According to r2SCAN, an In atom (bonded to 5 O; 3.73 Å from the defect) at an O vacancy (charge +2; the missing O was bonded to 3 In and 1 Zn; nearest metals Zn at 2.4 Å, In at 2.4 Å, In at 2.5 Å, In at 2.7 Å and In at 2.9 Å) in amorphous In-Ga-Zn oxide (In:Ga:Zn = 1:3:6) (remark: not checked against measurements; a learned potential made the glass; includes a lasting rearrangement of the glass; without the cell's charged background, about 0.2 eV higher per unit of positive charge; with the core hole its sign may differ) has an initial-state In 1s core-level shift (CLS) from the mean In binding energy in the defect-free film of -0.19 eV and an initial-state ΔBE(In 1s) vs. the same atom without the defect of -0.07 eV.
According to optB88-vdW//rev-vdW-DF2, HCO adsorbed on Mo(321) precovered with 1.8 acac per nm² (1.67 nm² cell, acac: acetylacetonate) (remark: the same calculation in rev-vdW-DF2 missed its lab check on clean surfaces; the layer has a lower arrangement that the search missed; the clean surface's cell may differ in width) has an E_ads − E_ads(clean surface), positive if weaker of -0.02 eV.
At the r2SCAN on r2SCAN+rVV10 geometries level, intact adsorbed HfCp(NMe2)3 on (001)-oriented monoclinic HfO2 after surface hydroxylation (7.6 × 10¹⁴ OH/cm² in bridging sites) (coverage 0.95 per nm²) (remark: partly dissociated, with a bond stretched by over 18%; at best metastable, as a reacted form is lower) shows a ΔE_vac (adsorbate-covered minus adsorbate-free surface) of -0.34 eV.
At the HSE06 level, an As-on-O substitution in baddeleyite (zirconium oxide) (on the O site with 4 Zr neighbours at a mean 2.21 Å, net spin 1 μB at charge +4 and 0 μB at charge +3) (remark: it has rearranged away from the named sites; one charge is never the lowest (negative U); such values missed their lab check) shows an emission bandwidth at 0 K for electron capture by a center of charge +4 of 0.50 eV.
According to HSE06 on r2SCAN+rVV10 geometries, layered hexagonal (held flat) ZnS with Mg on 25% of the cation sites (stress-free, one quasi-random Zn36Mg12S48 cell) (remark: not checked against measurements) has a VBM relative to wurtzite, aligned at the anions of 0.31 eV and a ΔCBM vs. wurtzite, anion alignment of -0.68 eV.
At the optB88-vdW on rev-vdW-DF2 geometries level, an ordered monolayer of the phosphonic acid C11H26NO3P (R-PO(OH)2 → RPO3H* + H*, R = 11-aminoundecyl, H* on a surface anion) on bare α-Al2O3(0001) (2.56 molecules per nm², 1 per cell) (remark: not checked against measurements; protons moved, so the layer isn't quite the equation's product; includes a rearrangement of the surface) shows a per-molecule reaction energy ΔE_r (from the uncoated surface and gaseous reactant, ΔE_r < 0 favorable) of -5.67 eV.
According to harmonic transition-state theory on r2SCAN+rVV10//rev-vdW-DF2, the reaction CH3CH2OH* → CH3CHOH* + H* on Ru(0001) precovered with 9.8 CO per nm² (1.02 nm² cell) (remark: the same calculation in rev-vdW-DF2 missed its lab check on clean surfaces' barriers; the barrier may be too high, as the path starts above the reactants' lowest state) has a log10 of the rate constant of the forward reaction in s⁻¹ at 200 °C of 0.3, a log10 of the rate constant of the forward reaction in s⁻¹ at 300 °C of 2.4 and a log10 of the rate constant of the forward reaction in s⁻¹ at 400 °C of 4.0.
At the r2SCAN ΔSCF on r2SCAN+rVV10 geometries level, a surface Ta atom (bonded to 5 N, and to Cl of the adsorbate; 0.6 Å below the adsorbate-free surface's top heavy atom) beside reacted SiCl2 (split into ClSi (on N and Ta) and Cl (on Ta)) on adsorbate-free cubic-phase TaN(100) with structural distortion (coverage 0.65 per nm²) (remark: its lab check passed, but had no case like this; the thin slab distorts; the surface is metastable, as it has a lower form; includes a rearrangement of the slab; the slab is probably too thin, so it may be 0.4 eV off; other products may be lower) shows a Ta 4f7/2 core-level shift with respect to the substrate line of 0.32 eV, an initial-state term of ΔE_B(Ta 4f7/2) relative to the substrate line of 0.36 eV and a core-hole screening contribution to the Ta 4f7/2 BE shift relative to the substrate signal of -0.04 eV.
According to PBEsol, the polar orthorhombic Pca21 phase of HfO2 in which lanthanum replaces 12.5% of the cations, filling consecutive cation planes normal to c one at a time, and 3.12% of the oxygen atoms are removed for charge balance (stress-free, Hf28La4O62 cell) (remark: not checked against measurements; the polar phase is strongly distorted) has a Hill-averaged bulk modulus of 204 GPa and a polycrystalline shear modulus in the Hill approximation of 87 GPa.
According to r2SCAN on HSE06 geometries, a complex of a F-on-O substitution and H in an interstitial position in zircon-type hafnium orthosilicate (charge -1, spin 1/2, about C1 symmetry, nucleus: O with 1 Si at 1.65 Å and 2 Hf at 2.16 to 2.22 Å, 4.43 Å from the atom with the most spin) (remark: this charge is never the stable one; in a test radical the isotropic part was over 25% off the all-electron value) has a ¹⁷O A_iso of -8.71 MHz and a ¹⁷O anisotropic HFCC A_aniso (A∥ = A_iso + 2A_aniso) of -0.29 MHz.
According to rev-vdW-DF2, OC(O)CCO adsorbed on Ir(100) has a d_min(C–Ir), adsorbate C to surface Ir of 2.12 Å, a d_min(O–Ir), adsorbate O to surface Ir of 2.14 Å, a d_max(O-C) within the adsorbate of 1.38 Å and a longest carbon-carbon bond length in the adsorbate of 1.51 Å.
At the optB86b-vdW on r2SCAN geometries level, vacancy-assisted Ga migration in TaC (tantalum monocarbide) in #225 (on C's site, paired with a vacancy of C, rich limits set by the pure elements or spontaneous vacancies, ignoring other compounds) (remark: the same calculation in r2SCAN missed its lab check; diffusion in real samples may be far faster) shows a Ta-rich activation energy for diffusion via equilibrium vacancies of 3.30 eV and a C-rich activation energy for diffusion via equilibrium vacancies of 3.89 eV.